We ran OFR2 on cubic InRh2Mg in Fm-3m and found that its computed electronic band gap is 0.00 eV.
We ran r2SCAN+rVV10 on In2ZrI6 in R-3 and found that its formation energy from the elements is -1.11 eV per atom.